When the etch step (*O)SiF3 + H2O(g) → *OH + SiF3(OH)(g) (H2O breaking the last Si-O back bond) on α-cristobalite SiO2(101) at a single-silanol coverage of 4.9 groups/nm² (cell area 1.63 nm²) is calculated with RPBE//r²SCAN+rVV10 (remark: not checked against measurements), the binding energy of the reactant to the surface (negative if bound) is -0.15 eV, the net energy change from isolated reactants to isolated products is 0.10 eV, the reaction energy from separated reactants to adsorbed products is -0.17 eV and the E_des of the gaseous product is 0.27 eV.

When the reaction Si2H6(g) → SiH3* + SiH3* (dissociative adsorption; SiH3 goes to the P atom and SiH3 to the In atom) at the two atoms of one dimer (bare In and bare P) on (2×4) mixed-dimer phase of the bare InP(001) surface (2.77 nm² supercell) is calculated with rev-vdW-DF2//r²SCAN+rVV10 (remark: not checked against measurements), the binding energy before reaction (negative if bound) is -0.27 eV and the reaction energy with the separated reactants as the zero of energy, to the product is 0.02 eV.

When the reaction SiHCl3(g) → SiHCl2* + Cl* (dissociative adsorption; SiHCl2 goes to the As atom and Cl to the Si atom) at the two atoms of one dimer (bare Si and bare As) on H-terminated Si(001)-(2×1) except at the reaction site (2.36 nm² supercell) is calculated with r²SCAN+rVV10 (remark: not checked against measurements), the binding energy before reaction (negative if bound) is -0.33 eV and the reaction energy with the separated reactants as the zero of energy, to the product is -0.37 eV.

We ran HSE06-D3(BJ)//r²SCAN+rVV10 on the reaction SiMe3(NMe2) → SiMe3* + NMe2* (dissociative adsorption) on adsorbate-free β-Ga2O3(010) (1.37 nm² supercell) (remark: not checked against measurements) and found that its binding energy before reaction (negative if bound) is -2.04 eV and its reaction energy with the separated reactants as the zero of energy, to the product is -3.53 eV.

When the reaction GeCl2(g) + H* → GeHCl2* (insertion in a surface bond) at a surface Si atom on H-terminated Si(110) (1.25 nm² supercell) is calculated with HSE06-D3(BJ)//r²SCAN+rVV10 (remark: not checked against measurements), the binding energy before reaction (negative if bound) is -0.66 eV and the reaction energy with the separated reactants as the zero of energy, to the product is -1.09 eV.

We ran RPBE//r²SCAN+rVV10 on the reaction O-Sn(NMe2)3* + H2O → O-Sn(NMe2)2(OH)* + HNMe2 (co-reactant's ligand exchange; following O-H* + Sn(NMe2)4 → O-Sn(NMe2)3* + HNMe2; the grafted Sn is bonded to two O of the surface) on amorphous InGaZnO4 with 6.9 OH groups per square nanometer (1.16 nm² supercell) (remark: not checked against measurements; one patch of a glass that a learned potential made) and found that its binding energy before reaction (negative if bound) is -0.38 eV, its E(separated products) − E(separated reactants) is -0.76 eV, its reaction energy from separated reactants to separated products, best site found is -0.65 eV, its reaction energy from separated reactants to adsorbed products, before desorption is -0.74 eV and its desorption energy of the volatile product is -0.02 eV.

We ran HSE06-D3(BJ)//r²SCAN+rVV10 with a CCSD(T) cluster correction on the etch step (*Ge)(*GeH)2GeH + MeOH(g) → (*Ge)(*GeH)2Ge(OCH3) + H2(g) (MeOH replacing H) on Ge(110), with one H on each top Ge atom (1.36 nm² cell) (remark: not checked against measurements) and found that its binding energy of the reactant to the surface (negative if bound) is -0.21 eV, its net energy change from isolated reactants to isolated products is -0.10 eV, its reaction energy from separated reactants to adsorbed products is -0.15 eV and its E_des of the gaseous product is 0.06 eV.

We ran HSE06-D3(BJ)//r²SCAN+rVV10 on the etch step (*N)2(*NH)Si(SH) + H2O(g) → (*N)2(*NH)Si(OH) + H2S(g) (H2O replacing SH) on (0001) face of beta-Si3N4 carrying 6.0 NH2 and 6.0 NH groups per square nanometer (cell area 1.50 nm²) (remark: not checked against measurements) and found that its binding energy of the reactant to the surface (negative if bound) is -0.40 eV, its net energy change from isolated reactants to isolated products is -0.50 eV, its reaction energy from separated reactants to adsorbed products is -0.90 eV and its E_des of the gaseous product is 0.39 eV.

When the etch step *HfF5 + HCl(g) → *HfF5-Cl + H (on 1 F) (HCl splitting its H-Cl bond) on fluorinated (-111) surface of monoclinic HfO2 with 18.3 F atoms per nm² (1.31 nm² supercell) is calculated with r²SCAN+rVV10 (remark: not checked against measurements; the surface is metastable, as it has a lower form), the initial-state adsorption energy E_ads (negative values indicate binding) is -0.37 eV.

We ran RPBE//r²SCAN+rVV10 on the reaction RuCp2 → Ru(C5H5)* + C5H5* (dissociative adsorption) on O-precovered Ru(0001) (0.25 ML, hcp hollows, 2×2 overlayer) (1.01 nm² supercell) (remark: not checked against measurements) and found that its binding energy before reaction (negative if bound) is 0.42 eV, its reaction energy with the separated reactants as the zero of energy, to the product is 1.65 eV and its reaction energy relative to the separated reactants, product at the best site found is 0.47 eV.

We ran RPBE//r²SCAN+rVV10 on the etch step HF(g) → F (on 1 Ti) + H (on 1 O) (HF splitting its H-F bond, starting over Ti and O) on fluorinated anatase TiO2(001), with 4.7 terminal F per nm² (1.28 nm² supercell) (remark: not checked against measurements) and found that its initial-state adsorption energy E_ads (negative values indicate binding) is 0.09 eV and its reaction energy with the separated reactants as the zero of energy is -0.07 eV.

We ran RPBE//r²SCAN+rVV10 on the reaction CH3Cl(g) → CH3* + Cl* (dissociative adsorption) at two neighbouring top atoms (bare C and bare C) on otherwise H-passivated 4H-SiC(000-1) (0.98 nm² supercell) (remark: not checked against measurements) and found that its binding energy before reaction (negative if bound) is 0.06 eV and its reaction energy with the separated reactants as the zero of energy, to the product is -2.67 eV.

When the reaction MoCl5 → MoCl4* + Cl* (dissociative adsorption) on bare Nb(110) (1.23 nm² cell) is calculated with r²SCAN+rVV10 (remark: not checked against measurements), the binding energy before reaction (negative if bound) is -8.90 eV and the reaction energy relative to the separated reactants, product at the best site found is -10.1 eV.

We ran r²SCAN+rVV10 on the reaction InCH3(g) + NH2* → NH(InH(CH3))* (insertion in a surface bond) at a surface Ga atom on GaN(0001) with co-adsorbed H on surrounding sites (3/4 ML H, with an H-terminated Ga neighbour, 1.05 nm² supercell) (remark: not checked against measurements; the surface rearranged as it relaxed) and found that its binding energy before reaction (negative if bound) is -2.76 eV and its reaction energy with the separated reactants as the zero of energy, to the product is -1.55 eV.

When the reaction GaCH3(g) + NH2* → NH(GaH(CH3))* (insertion in a surface bond) at a surface Al atom on AlN(0001) with co-adsorbed H on surrounding sites (3/4 ML H, with an H-terminated Al neighbour, 1.00 nm² supercell) is calculated with rev-vdW-DF2//r²SCAN+rVV10 (remark: not checked against measurements; an electron probably moves on adsorption; the surface has already gained unpaired spins; the surface rearranged as it relaxed), the binding energy before reaction (negative if bound) is -0.65 eV.

When the ligand transfer F* + Si(CH3)4 → CH3* + SiF(CH3)3, which hands CH3 to a top Zr atom (originally bonded to 6 F) on ZrF4 (β polymorph), (-111) surface (1.80 nm² supercell) is calculated with RPBE//r²SCAN+rVV10 (remark: not checked against measurements), the initial-state adsorption energy E_ads (negative values indicate binding) is 0.37 eV, the energy of reaction between the separated reactants and the separated products is 0.95 eV, the reaction energy from the separated reactants to the adsorbed products, before desorption is 1.05 eV and the energy to desorb the gaseous product is -0.10 eV.

We ran HSE06-D3(BJ)//r²SCAN+rVV10 on the reaction O-H* + ZrCp(NMe2)3 → O-Zr(C5H5)(NMe2)2* + HNMe2 (first ligand exchange) on hexagonal wurtzite ZnO(0001) surface hydroxylated with 5.6 bridge-bonded OH per nm² (1.08 nm² supercell) (remark: not checked against measurements; the polar slab has an unscreened field) and found that its binding energy before reaction (negative if bound) is -2.47 eV and its reaction energy from separated reactants to separated products, best site found is -3.37 eV.

We ran HSE06-D3(BJ)//r²SCAN+rVV10 on the reaction Ge2H6(g) → Ge2H5* + H* (dissociative adsorption; Ge2H5 goes to the Ge atom and H to the Si atom) at the two atoms of one dimer (bare Si and bare Ge) on otherwise H-covered Si(001)-2×1 (2.36 nm² cell) (remark: not checked against measurements) and found that its binding energy before reaction (negative if bound) is -0.71 eV and its reaction energy with the separated reactants as the zero of energy, to the product is -2.60 eV.

We ran HSE06-D3(BJ)//r²SCAN+rVV10 on the reaction O-H* + AlEt3 → O-AlEt2* + C2H6 (first ligand exchange) on hydroxylated (001) surface of monoclinic ZrO2, bearing 7.5 bridging OH groups per square nanometre (1.07 nm² supercell) (remark: not checked against measurements) and found that its binding energy before reaction (negative if bound) is -2.05 eV, its E(separated products) − E(separated reactants) is -2.58 eV, its reaction energy from separated reactants to separated products, best site found is -3.51 eV, its reaction energy from separated reactants to adsorbed products, before desorption is -2.95 eV and its desorption energy of the volatile product is 0.37 eV.

When the ligand transfer F* + Sn(acac)2 → acac* + SnF(acac), which hands acac to a top Al atom (originally bonded to 3 O and 3 F) on fluorinated α-Al2O3(0001), with 15.3 F per nm² (1.37 nm² cell) is calculated with HSE06-D3(BJ)//r²SCAN+rVV10 (remark: not checked against measurements), the initial-state adsorption energy E_ads (negative values indicate binding) is -0.83 eV and the energy of reaction between the separated reactants and the separated products is 1.18 eV.

We ran rev-vdW-DF2//r²SCAN+rVV10 on the ligand transfer F* + Si(CH3)3(NMe2) → NMe2* + SiF(CH3)3, which hands NMe2 to a top In atom (originally bonded to 3 O and 3 F) on fluorine-terminated bixbyite-type In2O3(111) with a F surface density of 3.4 nm⁻² (1.78 nm² supercell) (remark: not checked against measurements) and found that its initial-state adsorption energy E_ads (negative values indicate binding) is -0.82 eV, its reaction energy from the separated reactants to the adsorbed products, before desorption is 0.42 eV and its energy change of reaction at infinite separation of reactants and products, using the lowest-energy form of the surface found is -0.31 eV.

We ran HSE06-D3(BJ)//r²SCAN+rVV10 on the reaction C-H* + Hf(NMe2)4 → C-Hf(NMe2)3* + HNMe2 (ligand exchange on a hydrogen-ended surface) on diamond(111), with one H on each top C atom (0.88 nm² supercell) (remark: not checked against measurements; crowded by its periodic images) and found that its binding energy before reaction (negative if bound) is -0.80 eV.

We ran HSE06-D3(BJ)//r²SCAN+rVV10 on the reaction AsH3(g) → AsH2* + H* (dissociative adsorption) at the two atoms of one dimer (bare Si and bare Si) on clean Si(001)-2×1, with one Sb atom just under the site (2.36 nm² cell) (remark: not checked against measurements; its electronic state is in doubt) and found that its binding energy before reaction (negative if bound) is -1.20 eV, its reaction energy with the separated reactants as the zero of energy, to the product is -2.32 eV and its reaction energy relative to the separated reactants, product at the best site found is -2.59 eV.